hexagonal ordered Zr0.5Ti0.5Te (space group P-6m2, hexagonal), 2/2 superlattice
functional: DFT (PBEsol)
589 nm reflectivity: 46.04 %
RI at 589 nm: 3.491
extinction coefficient at 589 nm: 2.389
RI at 193 nm: 1.826
extinction coefficient at 193 nm: 2.317

tetragonal Cu3Ni (space group I4/mmm, tetragonal)
functional: DFT (PBEsol)
589 nm reflectivity: 64.00 %
RI at 589 nm: 2.322
extinction coefficient at 589 nm: 3.842
RI at 193 nm: 1.166
extinction coefficient at 193 nm: 1.794